DFT results

Calculations on monoclinic Bi<sub>5</sub>Cu<sub>4</sub>S<sub>10</sub> [#12] (r2SCAN structure, axes b < c < a) with HSE06 + Boltzmann transport with a constant mean free path (remark: the same calculation in r2SCAN missed its lab check; a component's sign depends on the scattering that is assumed; so anisotropic that a polycrystal's value can lie far from the mean) yield an ordinary weak-field Hall coefficient at 295 K (negative if electron-like) (averaged over directions) of 24.7 ×10⁻¹⁰ m³/C. Calculations on D019 Mg<sub>3</sub>Sn (r2SCAN structure) with LAK + Boltzmann transport with a constant mean free path (remark: the same calculation in r2SCAN missed its lab check; a component's sign depends on the scattering that is assumed) yield an ordinary weak-field Hall coefficient at 295 K (negative if electron-like) (field along a) of -1.53 ×10⁻¹⁰ m³/C, an ordinary weak-field Hall coefficient at 295 K (negative if electron-like) (field along c) of -1.26 ×10⁻¹⁰ m³/C and an ordinary weak-field Hall coefficient at 295 K (negative if electron-like) (averaged over directions) of -1.44 ×10⁻¹⁰ m³/C. Calculations on orthorhombic TiRuSi [#46] (r2SCAN structure, axes c < a < b) with r²SCAN + spin-orbit coupling + Boltzmann transport with a constant mean free path (remark: the same calculation in r2SCAN missed its lab check; a component's sign depends on the scattering that is assumed; so anisotropic that a polycrystal's value can lie far from the mean) yield an ordinary weak-field Hall coefficient at 295 K (negative if electron-like) (field along a) of 0.040 ×10⁻¹⁰ m³/C, an ordinary weak-field Hall coefficient at 295 K (negative if electron-like) (field along b) of 5.89 ×10⁻¹⁰ m³/C, an ordinary weak-field Hall coefficient at 295 K (negative if electron-like) (field along c) of -12.0 ×10⁻¹⁰ m³/C and an ordinary weak-field Hall coefficient at 295 K (negative if electron-like) (averaged over directions) of -2.01 ×10⁻¹⁰ m³/C. With r²SCAN + Boltzmann transport with a constant relaxation time, we obtain for orthorhombic SrSn<sub>4</sub> [#63] (r2SCAN structure, axes a < c < b) (remark: this method missed its lab check on Hall coefficients for a constant mean free path) an ordinary weak-field Hall coefficient at 295 K (negative if electron-like) (field along a) of 0.501 ×10⁻¹⁰ m³/C, an ordinary weak-field Hall coefficient at 295 K (negative if electron-like) (field along b) of 1.29 ×10⁻¹⁰ m³/C, an ordinary weak-field Hall coefficient at 295 K (negative if electron-like) (field along c) of -0.531 ×10⁻¹⁰ m³/C and an ordinary weak-field Hall coefficient at 295 K (negative if electron-like) (averaged over directions) of 0.421 ×10⁻¹⁰ m³/C. Calculations on LaRu2As2 [I4/mmm] (r2SCAN structure) with r²SCAN + Boltzmann transport with a constant mean free path (remark: this method missed its lab check; the bands' parts of the mean Hall coefficient nearly cancel, so unequal scattering could change even its sign; so anisotropic that a polycrystal's value can lie far from the mean) yield an ordinary weak-field Hall coefficient at 295 K (negative if electron-like) (field along a) of 1.89 ×10⁻¹⁰ m³/C, an ordinary weak-field Hall coefficient at 295 K (negative if electron-like) (field along c) of -5.25 ×10⁻¹⁰ m³/C and an ordinary weak-field Hall coefficient at 295 K (negative if electron-like) (averaged over directions) of -0.486 ×10⁻¹⁰ m³/C. Calculations on orthorhombic Na<sub>2</sub>Tl [#20] (r2SCAN structure, axes a < c < b) with LAK + Boltzmann transport with a constant mean free path (remark: the same calculation in r2SCAN missed its lab check) yield an ordinary weak-field Hall coefficient at 295 K (negative if electron-like) (field along a) of 18.1 ×10⁻¹⁰ m³/C, an ordinary weak-field Hall coefficient at 295 K (negative if electron-like) (field along b) of -57.6 ×10⁻¹⁰ m³/C, an ordinary weak-field Hall coefficient at 295 K (negative if electron-like) (field along c) of -75.3 ×10⁻¹⁰ m³/C and an ordinary weak-field Hall coefficient at 295 K (negative if electron-like) (averaged over directions) of -38.2 ×10⁻¹⁰ m³/C. Calculations on InP3 [R-3m] (r2SCAN structure) with PBEsol + Boltzmann transport with a constant mean free path (remark: the same calculation in r2SCAN missed its lab check; the mean Hall coefficient's sign depends on the scattering that is assumed) yield an ordinary weak-field Hall coefficient at 295 K (negative if electron-like) (field along a) of 13.3 ×10⁻¹⁰ m³/C, an ordinary weak-field Hall coefficient at 295 K (negative if electron-like) (field along c) of 20.8 ×10⁻¹⁰ m³/C and an ordinary weak-field Hall coefficient at 295 K (negative if electron-like) (averaged over directions) of 15.8 ×10⁻¹⁰ m³/C. With LAK + Boltzmann transport with a constant mean free path, we obtain for Tl [Fm-3m] (r2SCAN structure) (remark: the same calculation in r2SCAN missed its lab check; the lattice has imaginary phonons at 295 K in one or more functionals) an ordinary weak-field Hall coefficient at 295 K (negative if electron-like) of 0.804 ×10⁻¹⁰ m³/C. With RPBE + Boltzmann transport with electron-phonon scattering, we obtain for rhombohedral MgZr<sub>2</sub> [#166] (remark: the same calculation in r2SCAN missed its lab check on Hall coefficients for a constant mean free path; so anisotropic that a polycrystal's value can lie far from the mean; the functionals disagree on the Hall coefficient's sign) an ordinary weak-field Hall coefficient at 295 K (negative if electron-like) (field along a) of -7.93 ×10⁻¹⁰ m³/C, an ordinary weak-field Hall coefficient at 295 K (negative if electron-like) (field along c) of -8.21 ×10⁻¹⁰ m³/C, an ordinary weak-field Hall coefficient at 295 K (negative if electron-like) (averaged over directions) of -8.02 ×10⁻¹⁰ m³/C and a phonon-limited Hall mobility at 295 K (from the means over directions) of 15 cm²/(V s). With LAK + Boltzmann transport with a constant relaxation time, we obtain for orthorhombic VCoB<sub>3</sub> [#63] (r2SCAN structure, axes c < a < b) (remark: the same calculation in r2SCAN missed its lab check on Hall coefficients for a constant mean free path; the mean Hall coefficient's sign depends on the scattering that is assumed; so anisotropic that a polycrystal's value can lie far from the mean) an ordinary weak-field Hall coefficient at 295 K (negative if electron-like) (field along a) of -0.918 ×10⁻¹⁰ m³/C, an ordinary weak-field Hall coefficient at 295 K (negative if electron-like) (field along b) of -1.10 ×10⁻¹⁰ m³/C, an ordinary weak-field Hall coefficient at 295 K (negative if electron-like) (field along c) of 3.21 ×10⁻¹⁰ m³/C and an ordinary weak-field Hall coefficient at 295 K (negative if electron-like) (averaged over directions) of 0.399 ×10⁻¹⁰ m³/C. With PBEsol + Boltzmann transport with a constant relaxation time, we obtain for NaTl [P63/mmc] (r2SCAN structure) (remark: the same calculation in r2SCAN missed its lab check on Hall coefficients for a constant mean free path; so anisotropic that a polycrystal's value can lie far from the mean) an ordinary weak-field Hall coefficient at 295 K (negative if electron-like) (field along a) of -51.9 ×10⁻¹⁰ m³/C, an ordinary weak-field Hall coefficient at 295 K (negative if electron-like) (field along c) of -11.1 ×10⁻¹⁰ m³/C and an ordinary weak-field Hall coefficient at 295 K (negative if electron-like) (averaged over directions) of -38.3 ×10⁻¹⁰ m³/C. With r²SCAN + Boltzmann transport with a constant relaxation time, we obtain for hexagonal YPtAs [#194] (r2SCAN structure) (remark: this method missed its lab check on Hall coefficients for a constant mean free path; so anisotropic that a polycrystal's value can lie far from the mean) an ordinary weak-field Hall coefficient at 295 K (negative if electron-like) (field along a) of -3.18 ×10⁻¹⁰ m³/C, an ordinary weak-field Hall coefficient at 295 K (negative if electron-like) (field along c) of 28.7 ×10⁻¹⁰ m³/C and an ordinary weak-field Hall coefficient at 295 K (negative if electron-like) (averaged over directions) of 7.44 ×10⁻¹⁰ m³/C. Calculations on rock-salt TiC [#225] (r2SCAN structure) with PBEsol + Boltzmann transport with a constant mean free path (remark: the same calculation in r2SCAN missed its lab check; the mean Hall coefficient's sign depends on the scattering that is assumed) yield an ordinary weak-field Hall coefficient at 295 K (negative if electron-like) of -4.77 ×10⁻¹⁰ m³/C. Calculations on orthorhombic LuIrSi [#62] (r2SCAN structure, axes b < a < c) with HSE06 + Boltzmann transport with a constant relaxation time (remark: the same calculation in r2SCAN missed its lab check on Hall coefficients for a constant mean free path; the mean Hall coefficient's sign depends on the scattering that is assumed) yield an ordinary weak-field Hall coefficient at 295 K (negative if electron-like) (field along a) of 10.3 ×10⁻¹⁰ m³/C, an ordinary weak-field Hall coefficient at 295 K (negative if electron-like) (field along b) of 8.80 ×10⁻¹⁰ m³/C, an ordinary weak-field Hall coefficient at 295 K (negative if electron-like) (field along c) of -5.00 ×10⁻¹⁰ m³/C and an ordinary weak-field Hall coefficient at 295 K (negative if electron-like) (averaged over directions) of 4.71 ×10⁻¹⁰ m³/C. Calculations on Mn5Si3-type Zr<sub>5</sub>Si<sub>3</sub> (r2SCAN structure) with r²SCAN + spin-orbit coupling + Boltzmann transport with a constant relaxation time (remark: the same calculation in r2SCAN missed its lab check on Hall coefficients for a constant mean free path; a component's sign depends on the scattering that is assumed) yield an ordinary weak-field Hall coefficient at 295 K (negative if electron-like) (field along a) of 0.288 ×10⁻¹⁰ m³/C, an ordinary weak-field Hall coefficient at 295 K (negative if electron-like) (field along c) of 11.0 ×10⁻¹⁰ m³/C and an ordinary weak-field Hall coefficient at 295 K (negative if electron-like) (averaged over directions) of 3.85 ×10⁻¹⁰ m³/C. With r²SCAN + spin-orbit coupling + Boltzmann transport with a constant mean free path, we obtain for Heusler Ni<sub>2</sub>HfAl (r2SCAN structure) (remark: the same calculation in r2SCAN missed its lab check; the mean Hall coefficient's sign depends on the scattering that is assumed) an ordinary weak-field Hall coefficient at 295 K (negative if electron-like) of -0.026 ×10⁻¹⁰ m³/C.